Computed values

ZnSiSb2 (P4/mmm)
functional: MACE-MPA-0 (machine-learned potential)
remark: doubtful: it relaxed to a cell whose proportions differ from the given one's by over 8%
formation energy: 0.36 eV/atom